Task: estimate the r2SCAN+rVV10 result for the reaction Mg-O + H2O → Mg-OH + H-O of one molecule with one Mg-O bond in MgAl2O4 in the amorphous state (at one 2.2 Å bond picked as typical, with the attacked Mg bonded to 5 O, and the leaving O to 2 Al and 2 Mg at angles of 90°, 95° and 106° to the bond, before the molecule comes) (remark: a learned potential made the glass).
Answer: Bader atomic charge Q of the attacked magnesium centre 1.68 e and Bader effective charge of the departing O atom -1.67 e

Task: estimate the r2SCAN+rVV10 result for the reaction Si-H + NH3 → Si-NH2 + H2 of one molecule with one Si-H bond in non-crystalline SiCN hydrogenated to 21 at.% H (cell formula Si46N32C26H28) (at one 1.49 Å bond picked for a low transition state, with the attacked Si bonded to 1 H and 3 C, and the leaving H to 1 Si) (remark: this method missed its lab check on reaction energies; the glass is a bond-switching model; this glass's gap and easiest reactions may be those of defects).
Answer: net reaction energy (zero at infinitely separated molecule and glass, byproduct evolved as free gas, exothermic negative) -0.59 eV

Task: estimate the RPBE//rev-vdW-DF2 result for the reaction HCl* → Cl* + H* on Si-terminated tetragonal MoSi2(112) precovered with 4.8 Cl per nm² (1.24 nm² cell) (remark: the surface itself rearranges; the layer rearranges into a higher form than its reference, and a lower one may exist).
Answer: E_TS − E(separately adsorbed products) 1.42 eV, E_a,app (from the gas-phase reactant) 1.08 eV and change in transition-state energy from the clean surface, with both energies relative to the gas 0.78 eV

Q: What does harmonic transition-state theory on r2SCAN+rVV10//rev-vdW-DF2 give for *CH2C(C)C(CH)CH2 + *O → *CH2C(C)C(C)CH2 + *OH on Ru(10-15) (remark: the same calculation in rev-vdW-DF2 missed its lab check on barriers)?
A: The lg(k_f/s⁻¹) at 200 °C, site-normalised, unit coverages is -2.1, the lg(k_f/s⁻¹) at 300 °C, site-normalised, unit coverages is 0.6, the lg(k_f/s⁻¹) at 400 °C, site-normalised, unit coverages is 2.5 and the log10(k_rev/s⁻¹) at 300 °C, per site at unit coverages is -0.7.

Task: estimate the r2SCAN+rVV10//rev-vdW-DF2 result for adsorbed CH3C(CH3)N on Al-terminated θ-CuAl2(001) (remark: the same calculation in rev-vdW-DF2 missed its lab check).
Answer: E_f [CH4(g)/NH3(g)/H2(g) reference] 1.79 eV

Task: estimate the r2SCAN+rVV10//rev-vdW-DF2 result for the reaction Ti(CH3C(CH2)CH3)(N(CH3)2)2Cl* → Ti(N(CH3)2)2Cl* + CH3C(CH2)CH3* on Al-terminated γ-TiAl(110) (remark: the same calculation in rev-vdW-DF2 missed its lab check; the program warned about an electronic state; the slab's lower magnetic state isn't used).
Answer: barrier height from the adsorbed reactant to the transition state 0.65 eV

Task: estimate the HSE06 on r2SCAN geometries result for SiGe (F-43m) at a substitutional B doping level of 7.3×10²⁰ cm⁻³ (Si-site dopant fraction x = 3.12%) (ordered alloy, periodic array of neutral dopants, at the undoped r2SCAN lattice, no spin-orbit coupling) (remark: not checked against measurements).
Answer: depth of the Fermi level below the VBM 0.294 eV and CBM position above E_F 1.348 eV

Q: What does r²SCAN give for O vacancy in the vicinity of the a-Al2O3/a-HfO2 interface (1.9 Å into the amorphous HfO2 from interface 1, total charge 0, reaction: the O vacancy + H2 → 2 H on its cations) (remark: one path at one site in one model; not checked against measurements)?
A: The initial-state energy relative to the isolated neutral site and gas-phase H2 is 0.12 eV, the E_TS − E(site⁰) − E(H2, gas) is 0.22 eV and the formation energy of the final state from the neutral site and gas-phase H2 is -1.18 eV.